With TASK, we obtain for interstitial O near the interface of monoclinic HfO2(001) on amorphous SiO2 (2.3 Å into the monoclinic HfO2 from interface 2, bonded to 3 Hf at charge 0, bonded to 3 Hf at charge -2) (remark: one site in one model; shallow levels aren't counted; the defect moves or rebonds away from this site; its depth differs with its charge) a stable charge q for E$_{F}$ at the VBM of monoclinic HfO$_{2}$ of 0.00 e and a defect charge state favoured when the Fermi level sits at the conduction-band minimum of m-HfO$_{2}$ of -2 e.